Calculations on platinum(II) sulfate (PtSO₄) (C2/c) with HSE yield a theoretical bandgap of 3.66 eV.